Simulation summary

Task: estimate the r²SCAN result for Ag₃F₄ in P6₃/m.
Answer: elastic constant (C11) 69.9 GPa, elastic constant (C12) 63.3 GPa, elastic constant (C13) 56.5 GPa, elastic constant (C33) 122 GPa and elastic constant (C44) 4.0 GPa

Task: estimate the r²SCAN+rVV10 result for GdTl₃S₃ in P2₁/m.
Answer: field gradient Vzz (Gd) 3.02 ×10²¹ V/m², field gradient's asymmetry (Gd) 0.28, quadrupole coupling size (Gd) 92.9 MHz and highest NQR line (Gd) 47.0 MHz

Task: estimate the r²SCAN result for SnZr₃ in Pm3̄m.
Answer: shear modulus 41.2 GPa, Young's modulus 109 GPa, Poisson ratio 0.33, density 7.31 g/cm³, hydrostatic bulk modulus 105 GPa and universal anisotropy index 3.4

Task: estimate the r²SCAN result for the Mössbauer signal from 119Sn nuclei in pabstite (SnBaSi₃O₉).
Answer: isomer shift against CaSnO3 or SnO2 (Sn) -0.19 mm/s, quadrupole splitting (Sn) 0.07 mm/s, field gradient Vzz (Sn) -0.79 ×10²¹ V/m² and field gradient's asymmetry (Sn) 0.00